Calculated properties

Calculations on As_S in orthorhombic RbKS in Pnma (1 in 8) with rev-vdW-DF2 (remark: doubtful) yield a calculated widest gap near the Fermi level of 1.221 eV. With LDA, we obtain for a (1 1 0)-oriented tetragonal Y5Te surface in P4/mmm (13.4 Å film) a work function of 2.59 eV.